Simulation summary

Formula; Symmetry; Case; Functional; Remark; Result
rhombohedral Ti7Ni6; R-3m; (10-11) slab, 4.1 Å film; HSE06; -; electron work function 4.01 eV
tetragonal PtCuGa4; P4/mmm; -; HISS+SOC; -; theoretical E_gap 0.00 eV
Cs2Tl3Br5; C2/m; neutral F interstitial, 30-atom cell, from the pure elements; optPBE-vdW; doubtful: it includes the strain energy of another functional's geometry; formation energy -1.56 eV
trigonal LaPtSbO6; P312; -; vdW-DF2; -; theoretical E_gap 2.55 eV
Hf3Zr2CN4; I4mm; -; r2SCAN; -; "C33 547.5 GPa; C44 147.8 GPa; ν (Hill average) 0.233; polycrystalline longitudinal sound velocity 6.753 km s⁻¹; polycrystalline shear wave velocity 3.986 km s⁻¹; θ_D from the mean sound velocity 574.6 K"
rhombohedral HNiOCl; R3m; -; SevenNet-l3i5 (machine-learned potential); -; volume 13.2 Å3/atom
trigonal La6CoTe2; P31m; neutral lanthanum monovacancy (VLa) (14-fold site), 27-atom cell; LDA; -; mean density of states in a window of roughly ±0.4 eV centred on E_F 1.052 states/eV per atom
rhombohedral In5N4P; R3m; (11-20) slab, 5.4 Å film; HSE12; -; ionization potential (IP) 5.58 eV
TlSe-type In0.5Ga0.5Te; I4/mcm; -; B3PW91; -; "theoretical widest gap in the density of states around E_F 0.788 eV; theoretical occupied-unoccupied gap 0.788 eV"
Nb4Co5Sb5; I-4; Ti substituting for Nb, 1 in 8; PBEsol; -; "unit-cell parameter a 9.215 Å; unit-cell edge length c 5.876 Å; average distance from the impurity site to the 4 nearest atoms 2.508 Å; volume change per atom -0.191 %"
La5Ga2Sn; I4/mcm; neutral La vacancy (6-fold site), 32-atom cell, from the pure elements; HSE06; doubtful: it includes the strain energy of another functional's geometry; formation energy 1.75 eV
monoclinic Ta7WC4; Pm; -; TM; -; mean density of states in a window of roughly ±0.4 eV centred on E_F 0.314 states/eV per atom
HfTiP; P31m; -; PBEsol; -; mean density of states in a window of roughly ±0.4 eV centred on E_F 0.808 states/eV per atom
Mg2GeSiO6; P21/c; (010) surface, 7.6 Å film; MS0; -; ionization potential (IP) 6.52 eV
orthorhombic MnPt4Co3Ni; Imm2; -; SevenNet-0 (machine-learned potential); -; formation energy from the elements -0.10 eV/atom
monoclinic Ag4Al7; C2/m; -; PBEsol; -; mean density of states in a window of roughly ±0.4 eV centred on E_F 0.306 states/eV per atom
orthorhombic Al3P2Sb; Imm2; (010) slab, 12.1 Å film; optB86b-vdW; -; ionization potential (IP) 4.84 eV
MnTeMoO6; -; substitutional chlorine impurity at the oxygen site (ClO) (3-fold site) in a sheet, 1 in 24; HSE03; "not the ground state; doubtful"; theoretical widest gap in the density of states around E_F 1.378 eV
Cu2Al3; P-3m1; Hf substituting for Al (11-fold site), 1 in 27; MGGAC; -; mean density of states in a window of roughly ±0.4 eV centred on E_F 0.260 states/eV per atom
tetragonal Ta4CoSi; P4/mcc; -; SevenNet-l3i5 (machine-learned potential); -; lowest optical phonon frequency at Γ (imaginary shown as negative) 63.01 cm-1
tetragonal VNiGa; I4mm; (110) slab, 3.8 Å film; r²SCAN+rVV10; -; mean density of states in a window of roughly ±0.2 eV centred on E_F 0.971 states/eV per atom
tetragonal Mn4Pt4Ni5; I4/m; -; PBEsol; not the ground state; "mean density of states in a window of roughly ±0.4 eV centred on E_F 1.057 states/eV per atom; spin polarisation in the vicinity of the Fermi level 20.27 %; largest single-site spin moment (m_max) 3.202 μ_B"
triclinic Ti5Mo; P-1; -; r2SCAN; -; mean density of states in a window of roughly ±0.2 eV centred on E_F 1.125 states/eV per atom
cubic NaSr4B3N6; Im-3m; neutral nitrogen monovacancy (VN), 28-atom cell; HSE06; -; "theoretical widest gap in the density of states around E_F 3.118 eV; theoretical occupied-unoccupied gap 0.000 eV; net spin magnetisation per cell 1 μ_B; largest single-site spin moment (m_max) 0.111 μ_B"
rhombohedral La2Rh3Zn; R-3m; -; BLYP; -; mean density of states in a window of roughly ±0.4 eV centred on E_F 0.468 states/eV per atom
L12 CrNi3; -; -; HSE06; doubtful; volume 11.5 Å3/atom
CTAS (Ca3Al3Si2TaO14); -; neutral oxygen monovacancy (VO) (next to 1 Al and 1 Si), 46-atom cell; B1WC; -; "theoretical widest gap in the density of states around E_F 4.741 eV; theoretical occupied-unoccupied gap 4.741 eV"
C54 TiSi2; -; substitutional bismuth impurity at the titanium site (BiTi), 1 in 12; r2SCAN; -; substitution energy E_sub 6.29 eV
Mo2Ru3Co3; P-6m2; Cr substituting for Mo (site 2 of 2), 1 in 6; HSE06; -; mean density of states in a window of roughly ±0.4 eV centred on E_F 0.470 states/eV per atom
tetragonal LiCuAl2Se4; I-4; neutral lithium monovacancy (VLi), 64-atom cell; DD-RSH-CAM; -; "theoretical widest gap in the density of states around E_F 2.983 eV; largest single-site spin moment (m_max) 0.066 μ_B"
InAl2GaAs2Sb2; Cm; -; N12; -; formation energy from the elements -0.12 eV/atom
RhCoNiAl3; P4mm; (110) surface, 8.2 Å film; BEEF-vdW; -; magnetization M 0.03 μB/atom